First-principles data

At the r2SCAN meta-GGA level, neutral antisite Al on the Y sublattice (next to 16 Al) in Y2CuAl7 intermetallic [P4mm, No. 99] (supercell of 30 atoms) shows a near-Fermi-level density of states (DOS, window half-width ≈ 0.4 eV) of 0.323 states/eV per atom.
At the HSE06 hybrid DFT level, W substituting for Ta in L12 TaCo3 [Pm-3m] (12.5% W) shows a near-Fermi-level density of states (DOS, window half-width ≈ 0.4 eV) of 0.426 states/eV per atom.
According to r2SCAN+SOC, a neutral Sn-site vacancy in Nb2CuSn intermetallic [P4/mmm, No. 123] (supercell of 32 atoms) has a near-Fermi-level density of states (DOS, window half-width ≈ 0.4 eV) of 0.546 states/eV per atom.
At the HISS level, a neutral interstitial H atom in ZrV4Ru5 intermetallic [P4/mmm, No. 123] (supercell of 40 atoms) shows a near-Fermi-level density of states (DOS, window half-width ≈ 0.4 eV) of 0.652 states/eV per atom.
At the HSE12s level, Ga-site In (12-fold site) in LaRhGa5 intermetallic [P4/mmm, No. 123] (1 in every 20 substituted) shows a near-Fermi-level density of states (DOS, window half-width ≈ 0.4 eV) of 0.268 states/eV per atom.
At the r2SCAN+D3(BJ) level, a neutral Po-site vacancy in HfPo [P63/mmc, No. 194] (supercell of 36 atoms) shows a near-Fermi-level density of states (DOS, window half-width ≈ 0.4 eV) of 0.589 states/eV per atom.
According to r2SCAN meta-GGA, Pt substituting for Cu in Nb4CuSi [P4/mcc] (1 in 4) has a near-Fermi-level density of states (DOS, window half-width ≈ 0.4 eV) of 0.816 states/eV per atom.
According to DFT (PBEsol), Co-site Ir (site 1 of 2) in calcium cobalt oxide (Ca3Co2O6) [R-3c, No. 167] (1 in every 8 substituted) has a near-Fermi-level density of states (DOS, window half-width ≈ 0.4 eV) of 0.435 states/eV per atom, a spin polarisation near the Fermi level of -58.99 %, a total spin moment m_s of the cell of 12 μ_B and a maximum local spin moment of 2.684 μ_B.
At the HISS level, Ca3Cu2 [P4/mbm] shows a near-Fermi-level density of states (DOS, window half-width ≈ 0.4 eV) of 0.546 states/eV per atom.
According to HSE12, a neutral In vacancy in Ti3InN2 [P63/mmc] (48-atom cell) has a near-Fermi-level density of states (DOS, window half-width ≈ 0.4 eV) of 0.375 states/eV per atom.
At the r2SCAN+SOC level, C-site B (site 2 of 6) in aluminum hafnium zirconium carbide (Al4Hf2ZrC6) [R3m, No. 160] (1 in every 24 substituted) shows a near-Fermi-level density of states (DOS, window half-width ≈ 0.4 eV) of 0.128 states/eV per atom.
At the HSEsol level, a neutral Sb vacancy (5-fold site) in Ca2Rh4InSb3 [P-4m2] (30-atom cell) shows a near-Fermi-level density of states (DOS, window half-width ≈ 0.4 eV) of 0.443 states/eV per atom.
According to DFT (PBEsol), Ir substituting for Co (site 2 of 3) in Co5Cu2Al7 [P4/mmm] (20% Ir) (remark: doubtful: the cells may be in different spin or electronic states, so their differences needn't come from the stated change) has a near-Fermi-level density of states (DOS, window half-width ≈ 0.4 eV) of 0.390 states/eV per atom.
According to MS-B86bl, Pd2Al intermetallic [Pnma, No. 62] has a near-Fermi-level density of states (DOS, window half-width ≈ 0.4 eV) of 0.366 states/eV per atom.
According to r2SCAN meta-GGA, WNb2SiGe5 [C2, No. 5] has a near-Fermi-level density of states (DOS, window half-width ≈ 0.4 eV) of 0.317 states/eV per atom, a G_VRH of 127.6 GPa, a Young's modulus (Voigt–Reuss–Hill average) of 306.3 GPa, a mixing energy relative to Nb2WSi6 and Nb2WGe6 in the C222 structure of 11.54 meV per atom, a Poisson's ratio ν_H in the Hill approximation of 0.200 and a v_L (polycrystal) of 6.129 km/s.
At the DFT-LDA level, Mg-site Mn (next to 5 Au, 3 In and 6 Mg) in Mg4Au3In intermetallic [R-3m, No. 166] (Mn doping level: 25%) shows a near-Fermi-level density of states (DOS, window half-width ≈ 0.4 eV) of 0.410 states/eV per atom, a spin polarisation near the Fermi level of -21.80 %, a total spin moment m_s of the cell of 3.606 μ_B and a maximum local spin moment of 3.516 μ_B.
According to r2SCAN meta-GGA, In5NAsPSb2 [Pm, No. 6] has a near-Fermi-level density of states (DOS, window half-width ≈ 0.4 eV) of 0.103 states/eV per atom.
According to HSE06 hybrid DFT, V7ZrC4S4 [C2/m, No. 12] (close dopant pair) has a near-Fermi-level density of states (DOS, window half-width ≈ 0.4 eV) of 0.364 states/eV per atom.
At the HSE06 hybrid DFT level, W-site vanadium in Nb3WMo4 intermetallic [P4/mmm, No. 123] (1 in every 4 substituted) shows a near-Fermi-level density of states (DOS, window half-width ≈ 0.4 eV) of 0.494 states/eV per atom.
At the HISS level, Ge-site Sn in Ni3CoGeSi3 [R3, No. 146] (1 in every 4 substituted) shows a near-Fermi-level density of states (DOS, window half-width ≈ 0.4 eV) of 0.192 states/eV per atom.
According to DFT-LDA, zirconium aluminum antimonide (Zr5Al2Sb) [Fmmm, No. 69] has a near-Fermi-level density of states (DOS, window half-width ≈ 0.4 eV) of 1.159 states/eV per atom.
According to MS1, NbMo3As6 [Cm] has a near-Fermi-level density of states (DOS, window half-width ≈ 0.4 eV) of 0.413 states/eV per atom.
At the r2SCAN meta-GGA level, Ni8CrIn7 [Cmmm] (middle pair) shows a near-Fermi-level density of states (DOS, window half-width ≈ 0.4 eV) of 0.521 states/eV per atom, a spin polarisation near the Fermi level of -3.39 %, a total spin moment m_s of the cell of 8.864 μ_B and a maximum local spin moment of 3.558 μ_B.
At the HSE12 level, Ta2WMoSe8 [P1] (remark: doubtful: the cells may differ in a second way, such as a distortion that only some of them made, so their differences needn't come from the stated change) shows a near-Fermi-level density of states (DOS, window half-width ≈ 0.4 eV) of 0.291 states/eV per atom.
According to r2SCAN meta-GGA, tantalum nickel platinum silicide (Ta2NiPtSi2) [P-4m2, No. 115] has a near-Fermi-level density of states (DOS, window half-width ≈ 0.4 eV) of 0.829 states/eV per atom.
According to HSE06 hybrid DFT, Cu substituting for Au in Sr8RhAu2 [C2/m] (1 in 6) has a near-Fermi-level density of states (DOS, window half-width ≈ 0.4 eV) of 0.579 states/eV per atom.
According to r2SCAN meta-GGA, Yb-site Zr in YbPdTl intermetallic [P31m, No. 157] (1 in every 9 substituted) (remark: doubtful: the average over energy may be far from the value at the Fermi level itself, and can even change the other way) has a near-Fermi-level density of states (DOS, window half-width ≈ 0.4 eV) of 3.507 states/eV per atom.
At the HSE06 hybrid DFT level, Y6As2PTe3 [P-1, No. 2] shows a near-Fermi-level density of states (DOS, window half-width ≈ 0.4 eV) of 0.301 states/eV per atom.
At the HSE06 hybrid DFT level, Mg2Sc2Ag3Zn [P-4m2] shows a near-Fermi-level density of states (DOS, window half-width ≈ 0.4 eV) of 0.490 states/eV per atom, a G_VRH of 32.42 GPa, a Young's modulus (Voigt–Reuss–Hill average) of 84.76 GPa, an elastic constant C11 of 128.8 GPa, an elastic constant C12 of 29.10 GPa and an elastic constant C13 of 61.62 GPa.
At the r2SCAN+SOC level, Zr substituting for Sc in LaScP [I4/mmm] (10% Zr) shows a near-Fermi-level density of states (DOS, window half-width ≈ 0.4 eV) of 1.099 states/eV per atom.
At the HSE06 hybrid DFT level, Au-site Pd (site 2 of 3) in Y2Au4ZnGa3 intermetallic [C222, No. 21] (1 in every 12 substituted) shows a near-Fermi-level density of states (DOS, window half-width ≈ 0.4 eV) of 0.394 states/eV per atom.
According to DFT (PBEsol), Nb-site Pb in δ′-NbN [P63/mmc, No. 194] (1 in every 18 substituted) has a near-Fermi-level density of states (DOS, window half-width ≈ 0.4 eV) of 0.256 states/eV per atom.